First-principles data

* Ca3Cu2Ge3 (space group #63): r2SCAN meta-GGA average interband ε_2 from 800 to 2500 nm 15.5, average C_abs/V of a small sphere in water (λ = 700–1350 nm) 8.0 μm² per μm³, average C_abs/V of a small sphere in water (λ = 400–700 nm) 14.7 μm² per μm³
* Ba4Nb25O40 (space group #10): r2SCAN meta-GGA average interband ε_2 from 800 to 2500 nm 7.0, average C_abs/V of a small sphere in water (λ = 700–1350 nm) 5.5 μm² per μm³, average C_abs/V of a small sphere in water (λ = 400–700 nm) 17.1 μm² per μm³
* La3Rh7Pd2 (space group #166): r2SCAN meta-GGA average interband ε_2 from 800 to 2500 nm 54.2, average C_abs/V of a small sphere in water (λ = 700–1350 nm) 3.7 μm² per μm³, average C_abs/V of a small sphere in water (λ = 400–700 nm) 13.0 μm² per μm³
* Fe4Ni (space group #166): r2SCAN meta-GGA average interband ε_2 from 800 to 2500 nm 26.5, average C_abs/V of a small sphere in water (λ = 700–1350 nm) 4.8 μm² per μm³, average C_abs/V of a small sphere in water (λ = 400–700 nm) 16.7 μm² per μm³
* Sr3Rh2O7 (space group #139): r2SCAN meta-GGA average interband ε_2 from 800 to 2500 nm 1.2, average C_abs/V of a small sphere in water (λ = 700–1350 nm) 14.9 μm² per μm³, average C_abs/V of a small sphere in water (λ = 400–700 nm) 18.9 μm² per μm³
* Ti2NbGe2 (space group #127): r2SCAN meta-GGA average interband ε_2 from 800 to 2500 nm 33.8, average C_abs/V of a small sphere in water (λ = 700–1350 nm) 5.25 μm² per μm³, average C_abs/V of a small sphere in water (λ = 400–700 nm) 13.5 μm² per μm³
* ZrTaSb (space group #62): r2SCAN meta-GGA average interband ε_2 from 800 to 2500 nm 37.1, average C_abs/V of a small sphere in water (λ = 700–1350 nm) 4.9 μm² per μm³, average C_abs/V of a small sphere in water (λ = 400–700 nm) 14.2 μm² per μm³
* Ti2Si3 (space group #69): r2SCAN meta-GGA average interband ε_2 from 800 to 2500 nm 39.4, average C_abs/V of a small sphere in water (λ = 700–1350 nm) 4.7 μm² per μm³, average C_abs/V of a small sphere in water (λ = 400–700 nm) 11.8 μm² per μm³
* Ta4GeB (space group P4/mcc): r2SCAN meta-GGA average interband ε_2 from 800 to 2500 nm 31.9, average C_abs/V of a small sphere in water (λ = 700–1350 nm) 4.5 μm² per μm³, average C_abs/V of a small sphere in water (λ = 400–700 nm) 11.1 μm² per μm³
* Ta2Si (space group #140): r2SCAN meta-GGA average interband ε_2 from 800 to 2500 nm 31.8, average C_abs/V of a small sphere in water (λ = 700–1350 nm) 5.3 μm² per μm³, average C_abs/V of a small sphere in water (λ = 400–700 nm) 10.9 μm² per μm³